Formula	Space group	Theory	Result
Sc2HfFe9	R-3m, rhombohedral	r2SCAN meta-GGA	calculated band gap 0.00 eV
MnTiSb2O8	Cmmm, orthorhombic	r²SCAN+U	energy above hull 23 meV/atom; density 5.73 g/cm³; formation energy with spin-orbit coupling -2.139 eV/atom
Ta4Sn	C2/m, monoclinic	r2SCAN meta-GGA	plasma frequency 2.86 eV; rms Fermi velocity 2.65 ×10⁵ m/s; resistivity times mean free path 17.8 ×10⁻¹⁶ Ω m²; lowest plasma frequency 2.55 eV; highest plasma frequency 3.34 eV; resistivity times mean free path along best axis 13.0 ×10⁻¹⁶ Ω m²
cubic perovskite LiBaF3	-	r²SCAN shifted to the HSE06 gap	onset of direct absorption at 10 per μm 9.97 eV; direct absorption at 589 nm 0.00 per μm; efficiency of an ideal solar cell 0.5 μm thick by direct absorption 0.0 %
Ba2SnSb2	Cmc21, orthorhombic	r²SCAN+rVV10	elastic constant (C11) 61.1 GPa; elastic constant (C12) 27.7 GPa; elastic constant (C13) 15.5 GPa; elastic constant (C22) 55.2 GPa; elastic constant (C23) 17.6 GPa; elastic constant (C33) 51.0 GPa
NaTi2(P2O7)2	P1, triclinic	HSE06 hybrid DFT	calculated band gap 1.81 eV
Sc4Pd2AgAu	R-3m, rhombohedral	r2SCAN meta-GGA	mean Bader charge (Sc) 1.61 e; mean Bader charge (Pd) -1.64 e; mean Bader charge (Ag) -1.29 e; mean Bader charge (Au) -1.85 e
Ba2CdUO6	C2/m, monoclinic	r2SCAN meta-GGA	calculated least direct gap with spin-orbit coupling 1.75 eV
AuAsO4	Cc, monoclinic	r²SCAN+rVV10	hole mass (at 12° from c) 2.0 m_e; hole mass (along b) 7.9 m_e; hole mass (at 12° from the normal to the bc plane) 9.2 m_e
Ba2PdCu3	Fmmm, orthorhombic	r2SCAN meta-GGA	bulk modulus 48 GPa
Cr2Ir3Zn	P4/mmm	r2SCAN meta-GGA	states at the Fermi level 0.74 per eV per atom
ScNiGa2	Cmcm, orthorhombic	r2SCAN meta-GGA	mean Bader charge (Sc) 1.55 e; mean Bader charge (Ni) -0.92 e; mean Bader charge (Ga) -0.32 e
Y3Co8Ni	R-3m, rhombohedral	r2SCAN meta-GGA	plasma frequency 3.22 eV; rms Fermi velocity 2.73 ×10⁵ m/s; resistivity times mean free path 16.0 ×10⁻¹⁶ Ω m²; lowest plasma frequency 2.98 eV; highest plasma frequency 3.63 eV; resistivity times mean free path along best axis 13.4 ×10⁻¹⁶ Ω m²
CoHF3	P21/c, monoclinic	r²SCAN+U+rVV10	hole mass (at 2° from c) 17 m_e; hole mass (along b) 18 m_e
HfPd12Au6	R-3, rhombohedral	r2SCAN meta-GGA	mean Bader charge (Hf) 1.90 e; mean Bader charge (Pd) -0.10 e; mean Bader charge (Au) -0.12 e
TaNbSn	I4mm	r2SCAN meta-GGA	elastic constant (C11) 254 GPa; elastic constant (C12) 134 GPa; elastic constant (C13) 112 GPa; elastic constant (C33) 308 GPa; elastic constant (C44) 94.7 GPa; elastic constant (C66) 110 GPa
Mn5Ru	Cmmm, orthorhombic	r2SCAN meta-GGA	energy of formation -0.09 eV per atom
TiFe4Si3	P4/mmm	r2SCAN meta-GGA	electron mass (in the ab plane) 2.7 m_e; electron mass (along c) 3.2 m_e
CrMnNi2	I-4m2, tetragonal	r2SCAN meta-GGA	states at the Fermi level per eV per atom of its element (Cr 3d) 1.02; states at the Fermi level per eV per atom of its element (Mn 3d) 0.38; states at the Fermi level per eV per atom of its element (Ni 3d) 1.18
KPtO2	Cmcm, orthorhombic	r2SCAN meta-GGA	electron density of states mass 25 m_e; effective density of conduction states at 300 K 3.2e+21 per cm³; distance to the next conduction band of its spin 0.00 eV; hole mass 1.5 m_e; hole density of states mass 12 m_e; effective density of valence states at 300 K 9.8e+20 per cm³
C13H17ClN2O	P-1, triclinic	r²SCAN+rVV10	bulk modulus 13 GPa
VMoRh2	P4/mmm	r2SCAN meta-GGA	states at the Fermi level 0.84 per eV per atom
AuSnTe4	P2/m	r²SCAN+rVV10	absorption of a small sphere in water (400 to 700 nm) 14 μm²/μm³; absorption of a small sphere in water (700 to 1350 nm) 6.2 μm²/μm³
CuSe2Cl	P21/c, monoclinic	r²SCAN+rVV10 shifted to the HSE06 gap	calculated onset above band gap 0.19 eV; onset of direct absorption at 10 per μm 2.03 eV; direct absorption at 589 nm 14 per μm; efficiency of an ideal solar cell 0.5 μm thick by direct absorption 25.0 %